Calculated properties

K₂ZnZrSe₄ (potassium zinc zirconium selenide) [C2/m] / r²SCAN+rVV10 / calculated energy gap: 0.91 eV
Sc₈HfB₁₂N₂F [P3̄m1] / DFT (PBEsol) / calculated energy gap: 0.00 eV
BiVO₅ (bismuth vanadium oxide) [C2/c] / r²SCAN+U / calculated energy gap: 1.34 eV
La3Ga5GeO14 [P321] / G0W0 with spin-orbit coupling / calculated energy gap: 5.84 eV
hexagonal CuS / DFT (r2SCAN) / calculated energy gap: 0.00 eV
GdAl₃₅N₃₆ (gadolinium aluminum nitride) [P3m1] / hybrid DFT (HSE06) / calculated energy gap: 5.15 eV
Ag₃ScI₆ (silver scandium iodide) [P31m] / G0W0 with spin-orbit coupling / calculated energy gap: 3.56 eV
Be₆BCl₃F₁₂ [R3̄m] / hybrid DFT (HSE06) / calculated energy gap: 6.21 eV
KSe4S5 [P-1] / r²SCAN+rVV10 / calculated energy gap: 1.06 eV
Hf2RuTe2 [I4/mmm] / r²SCAN+rVV10 / calculated energy gap: 0.00 eV
ZnGeN2 [P-4m2] / r²SCANh / calculated energy gap: 2.35 eV [measured: ZnGeN2 (orthorhombic, Pna21): band gap 3.3 eV]
Mn₂NiAl intermetallic [F4̄3m] / DFT (r2SCAN) / calculated energy gap: 0.00 eV